Task: estimate the PBEsol on HSE06 geometries result for a Ti<sub>Mg</sub>-V<sub>O</sub> pair in magnesium oxide (MgO) (charge -1, spin 3/2, about C4v symmetry, nucleus: Ti with 5 O at 2.23 to 2.36 Å, part of the defect and with the most spin) (remark: transition-metal guests' couplings missed their lab check; not a gapped ground state in this method; the orbital term is left out, and may be large).
Answer: axial ⁴⁷Ti hyperfine coupling b (A∥ = a + 2b) 0.61 MHz

Q: What does r²SCAN on HSE06 geometries give for a Ti<sub>Si</sub>-C<sub>i</sub> pair in 4H-silicon carbide (4H polytype, charge -1, spin 1/2, on the quasi-cubic site of Si, about Cs symmetry, nucleus: Ti with 5 C at 1.91 to 2.09 Å, part of the defect, 1.91 Å from the atom with the most spin) (remark: transition-metal guests' couplings missed their lab check; the orbital term is left out, and may be large; in a test radical the isotropic part was over 25% off the all-electron value)?
A: The axial ⁴⁷Ti hyperfine coupling b (A∥ = a + 2b) is 2.21 MHz.

Task: estimate the PBEsol on HSE06 geometries result for interstitial Ti in zinc-blende GaAs in F-43m (charge +2, spin 1, about C3v symmetry, nucleus: Ti with 4 Ga at 2.66 to 2.71 Å and 6 As at 2.79 to 2.87 Å, part of the defect and with the most spin) (remark: transition-metal guests' couplings missed their lab check; the orbital term is left out, and may be large).
Answer: axial ⁴⁷Ti hyperfine coupling b (A∥ = a + 2b) 3.50 MHz

Q: What does DD-PBE0 on HSE06 geometries give for the point defect W<sub>Ti</sub> in tetragonal strontium titanate in #140 (charge +1, spin 1/2, about C1 symmetry, nucleus: Ti with 6 O at 1.89 to 2.00 Å, 3.92 Å from the atom with the most spin) (remark: hardly checked against measurements for such a metal; some of the distortion may be the host's own; the orbital term is left out, and may be large)?
A: The axial ⁴⁷Ti hyperfine coupling b (A∥ = a + 2b) is 1.45 MHz.